- KCrSe2 [R-3m], T = 600 K: DFT-r2SCAN cubic forces at classical thermal displacements percent of harmonic 26, four phonon percent of heat carrying phonons scattering 20, tunnelling percent of conductivity 5
- ZnPdGaO4 [C2/m], at 300 K: DFT-r2SCAN lattice thermal conductivity within one 100 nm grain (a) 5.9 W/(m K), lattice thermal conductivity within one 100 nm grain (b) 4.8 W/(m K), lattice thermal conductivity within one 100 nm grain (c) 5.3 W/(m K)